{"compound": "orthorhombic Al7PAs6", "space_group": "Imm2, no. 44", "method": "PET-OMat-S (machine-learned potential)", "isotropic shear modulus μ (Hill approximation) [GPa]": 40.65, "Hill-averaged Young's modulus [GPa]": 102.0}
{"compound": "orthorhombic AlInOs2Sc4", "space_group": "Pmmm, no. 47", "method": "PET-OMat-S (machine-learned potential)", "isotropic shear modulus μ (Hill approximation) [GPa]": 53.96, "Hill-averaged Young's modulus [GPa]": 137.3}
{"compound": "hexagonal Rb3Cl2Br", "space_group": "P-6m2, no. 187", "method": "PET-MAD-S 1.6 (machine-learned potential)", "isotropic shear modulus μ (Hill approximation) [GPa]": 2.88, "Hill-averaged Young's modulus [GPa]": 8.13, "C11 [GPa]": 16.08, "C12 [GPa]": 15.14, "C13 [GPa]": 10.65, "C33 [GPa]": 33.27}
{"compound": "rhombohedral SnMg2GeO6", "space_group": "R3, no. 146", "method": "rigid-ion Morse (force field)", "isotropic shear modulus μ (Hill approximation) [GPa]": 78.95, "Hill-averaged Young's modulus [GPa]": 204.3, "C11 [GPa]": 328.7, "C12 [GPa]": 130.3, "C13 [GPa]": 85.14, "C33 [GPa]": 251.2}
{"compound": "orthorhombic TiHfSi4", "space_group": "Amm2, no. 38", "method": "PET-OMat-S (machine-learned potential)", "isotropic shear modulus μ (Hill approximation) [GPa]": 88.23, "Hill-averaged Young's modulus [GPa]": 215.1}
{"compound": "rock-salt AlP", "space_group": "Fm-3m", "method": "GFN1-xTB (tight binding)", "isotropic shear modulus μ (Hill approximation) [GPa]": 40.74, "Hill-averaged Young's modulus [GPa]": 105.8, "C11 [GPa]": 162.2, "C12 [GPa]": 50.35, "C44 [GPa]": 32.90}
{"compound": "orthorhombic SiGe", "space_group": "Pmm2, no. 25", "method": "Tersoff (force field)", "isotropic shear modulus μ (Hill approximation) [GPa]": 55.83, "Hill-averaged Young's modulus [GPa]": 137.8, "Poisson's ratio from the Hill-averaged bulk and shear moduli": 0.234, "empirically estimated Vickers hardness [GPa]": 8.431, "longitudinal sound velocity vl (polycrystalline) [km/s]": 6.394, "transverse sound velocity vt of the polycrystalline aggregate [km/s]": 3.769}
{"compound": "trigonal YAlO3", "space_group": "P3m1, no. 156", "method": "SevenNet-0 (machine-learned potential)", "isotropic shear modulus μ (Hill approximation) [GPa]": 34.41, "Hill-averaged Young's modulus [GPa]": 86.58, "C11 [GPa]": 218.6, "C12 [GPa]": 95.65, "C13 [GPa]": 27.64, "C33 [GPa]": 33.61}